Q: What does r2SCAN+rVV10 give for La2C3 in I4/mmm, no. 139?
A: The formation energy is -0.27 eV per atom.

Q: What does anisotropic Eliashberg theory in PBEsol give for AlLa4Cl3 in Pm-3m, no. 221?
A: The superconducting temperature by anisotropic Eliashberg theory is 0.4 K.